Simulation summary

- TiNbC (P3m1, trigonal): r2SCAN net moment 0.23 μB/atom